First-principles data

We ran PET-OMat-S (machine-learned potential) on CdGeS2 in P4/mmm (on the lattice of MgGeS2) and found that its bulk modulus is 91 GPa.